Calculated properties

- β-ZrF4(-111), ligand transfer F* + Ga(NMe2)3 → NMe2* + GaF(NMe2)2, which hands NMe2 to a top Zr atom (originally bonded to 6 F), 1.80 nm² cell: r2SCAN+rVV10 zero-point energy correction to the activation barrier, relative to the adsorbed state 0.00 eV, change in zero-point energy from the separated reactants to the transition state 0.02 eV, ZPVE correction to the adsorption energy before reaction 0.02 eV, ZPE correction to the reaction energy (separated reactants → separated products) 0.00 eV
- α-cristobalite SiO2(101) surface with 4.9 single silanol groups/nm², reaction Sn-O-H* + SiH(NMe2)3 → Sn-O-SiH(NMe2)2* + HNMe2 (next cycle's ligand exchange; following O-H* + SnCl4 → O-SnCl3* + HCl and then O-SnCl3* + H2O → O-SnCl2(OH)* + HCl and then O-SnCl2(OH)* + H2O → O-SnCl(OH)2* + HCl and then O-SnCl(OH)2* + H2O → O-Sn(OH)3* + HCl; the grafted Sn is bonded to one O and one OH of the surface), cell area 1.63 nm²: r2SCAN+rVV10 (remark: the starting surface has a lower form) zero-point correction to the barrier height measured from the adsorbed reactants -0.03 eV, ΔE_ZPE of the TS, referenced to infinitely separated reactants 0.03 eV, ZPE correction to the reaction energy from separated reactants to separated products 0.00 eV
- amorphous Si2N2O terminated with 1.7 NH2, 3.4 OH and 3.4 NH groups per nm², etch step (*N)(*O)2SiF + H2O(g) → (*O)2SiF(OH) + *NH (H2O breaking the Si-N back bond), initial Si coordination: F 1.59, O 1.62, O 1.62, N 1.70 Å, 1.70 Å bond broken, cell area 1.18 nm²: r2SCAN+rVV10 (remark: one patch of a glass that a learned potential made; one site of one small amorphous model; the surface is metastable, as it has a lower form) ΔZPE‡ (relative to the adsorbed state) -0.11 eV, vibrational zero-point correction to the saddle-point energy relative to the infinitely separated reactants 0.00 eV, change in zero-point energy upon adsorption, before reaction 0.11 eV
- clean GaAs(110) surface, reaction AsH2C(CH3)3(g) → AsHC(CH3)3* + H* (dissociative adsorption; AsHC(CH3)3 goes to the Ga atom and H to the As atom) at two bonded surface atoms (bare Ga and bare As), 1.35 nm² supercell: r2SCAN+rVV10 ΔZPE‡ (transition state minus adsorbed state) -0.10 eV, ZPE contribution to the saddle-point energy relative to the separated reactants -0.08 eV, change in zero-point energy on adsorption, before reaction 0.02 eV, zero-point energy correction to the reaction energy from the separated reactants to the product 0.00 eV
- F-terminated β-Ga2O3(010) (11.6 F/nm²), ligand transfer F* + SiH2Cl2 → Cl* + SiH2FCl, which hands Cl to a top Ga atom (originally bonded to 3 F and 2 O), 1.37 nm² supercell: r2SCAN+rVV10 (remark: the surface is metastable, as it has a lower form) zero-point energy correction to the activation barrier, relative to the adsorbed state -0.01 eV, change in zero-point energy from the separated reactants to the transition state 0.04 eV, ZPVE correction to the adsorption energy before reaction 0.05 eV
- H-terminated Ge(110), reaction H* + H* → H2(g) (recombinative desorption) at two top atoms that face each other across a trough (Ge-H and Sn-H), 1.36 nm² supercell: r2SCAN+rVV10 ZPE contribution to the activation energy -0.06 eV, change in the reaction energy on including ZPE, with the products fully separated -0.12 eV
- glassy AlF3, ligand transfer F* + BCl3 → Cl* + BFCl2, which hands Cl to a top Al atom (originally bonded to 5 F), 1.39 nm² supercell: r2SCAN+rVV10 (remark: one site of one small amorphous model) zero-point energy correction to the activation barrier, relative to the adsorbed state -0.01 eV, change in zero-point energy from the separated reactants to the transition state 0.01 eV, ZPVE correction to the adsorption energy before reaction 0.02 eV, ZPE correction to the reaction energy (separated reactants → separated products) 0.01 eV
- otherwise unpassivated AlN(10-10) surface, reaction H2O(g) + Cl* → OH* + HCl(g) (exchange with a surface group; the molecule's H atom bonds to the surface group's Cl atom, and the rest of the molecule stays on the surface) at a surface Al atom, H* on an N next to the site, 1.23 nm² cell: r2SCAN+rVV10 (remark: the saddle may be that of another motion) ΔZPE‡ (transition state minus adsorbed state) -0.02 eV, ZPE contribution to the saddle-point energy relative to the separated reactants -0.02 eV
- β-Si3N4(0001) surface with 6.0 NH2 groups and 6.0 NH groups per nm², etch step (*N)Si(OH)3 + H2O(g) + H2O(g) → *NH + H2O(g) + Si(OH)4(g) (H2O breaking the last Si-N back bond, with a second H2O as the proton's relay; once the site has reacted with 2 H2O), cell area 1.50 nm²: r2SCAN+rVV10 ΔZPE‡ (relative to the adsorbed state) -0.04 eV, vibrational zero-point correction to the saddle-point energy relative to the infinitely separated reactants 0.19 eV, vibrational zero-point term in the energy of co-adsorption of both unreacted molecules 0.23 eV, ZPE correction to the reaction energy (separated reactants → separated products) 0.04 eV
- monoclinic HfO2(-111) with a hydroxylated surface: terminal OH 2.3 nm⁻², bridging OH 2.3 nm⁻², H2O 2.3 nm⁻², reaction O-H* + SiH2(NEt2)2 → O-SiH2(NEt2)* + HNEt2 (first ligand exchange), 1.31 nm² supercell: r2SCAN+rVV10 (remark: other bonds change too) ΔZPE‡ (transition state minus adsorbed state) -0.08 eV, ZPE contribution to the saddle-point energy relative to the separated reactants -0.06 eV, ZPE correction to the reaction energy, separated reactants → separated products 0.01 eV
- bare InAs(111)B-(2×2), reaction Sb(CH3)3(g) → Sb(CH3)2* + CH3* (dissociative adsorption) at two atoms of one trimer (bare As and bare As), 1.92 nm² supercell: r2SCAN+rVV10 ΔZPE‡ (transition state minus adsorbed state) -0.14 eV, ZPE contribution to the saddle-point energy relative to the separated reactants -0.12 eV, change in zero-point energy on adsorption, before reaction 0.03 eV
- bare tetragonal SrTiO3(001), SrO-ended, etch step CH2F2(g) → CH2F (on 1 O and 1 Sr) + F (on 2 Sr), with the surface's Ti-O and Sr-O parted (CH2F2 breaking its C-F bond), 1.21 nm² cell: r2SCAN+rVV10 zero-point energy correction to the activation barrier, relative to the adsorbed state -0.07 eV, change in zero-point energy from the separated reactants to the transition state -0.04 eV, ZPVE correction to the adsorption energy before reaction 0.03 eV, zero-point energy correction to the reaction energy, from separated reactants to product 0.01 eV
- hydroxylated α-Al2O3(0001), with 15.3 bridging OH per nm², reaction O-H* + TiCp(NMe2)3 → O-Ti(C5H5)(NMe2)2* + HNMe2 (first ligand exchange), 1.37 nm² cell: r2SCAN+rVV10 zero-point correction to the barrier height measured from the adsorbed reactants -0.11 eV, ΔE_ZPE of the TS, referenced to infinitely separated reactants -0.09 eV, ZPE contribution to the adsorption energy of the intact reactant 0.02 eV
- adsorbate-free rutile-type TiO2(110), ligand transfer O* + COF2 → O-COF* + F*, which hands F to a top Ti atom (originally bonded to 5 O), 1.15 nm² supercell: r2SCAN+rVV10 (remark: sensitive to the slab's thickness) zero-point energy correction to the activation barrier, relative to the adsorbed state -0.03 eV, change in zero-point energy from the separated reactants to the transition state 0.04 eV, ZPVE correction to the adsorption energy before reaction 0.07 eV, zero-point energy correction to the reaction energy, from separated reactants to product 0.06 eV
- otherwise unpassivated InP(110) surface, reaction SiH3* → SiH2* + H* (decomposition of an adsorbed fragment; the group's H moves to a surface P atom that is three or more bonds from its site, and its Si atom bonds to a surface In atom that is two bonds from its site) at two bonded surface atoms (In-SiH3 and P-H), 1.47 nm² supercell: r2SCAN+rVV10 ZPE contribution to the activation energy -0.11 eV, ΔE_ZPE of the reaction 0.00 eV
- otherwise unpassivated InN(10-10) surface, reaction H* + H* → H2(g) (recombinative desorption) at two bonded surface atoms (In-H and N-H), 1.61 nm² supercell: r2SCAN+rVV10 ZPE contribution to the activation energy -0.14 eV, change in the reaction energy on including ZPE, with the products fully separated -0.20 eV